First-principles data

## gaseous Fe(CO)3(SMe2), name: tricarbonyl(dimethyl sulfide)iron
binary-encounter-Bethe (BEB) theory on Hartree-Fock orbitals with an ωB97M-V threshold results
remark: not checked against measurements; Hartree-Fock's electronic state may differ from DFT's; a ground state's spin is unsure
peak total electron-impact ionization cross section: 19.0 Å²
electron energy at the peak of the ionization cross section: 90 eV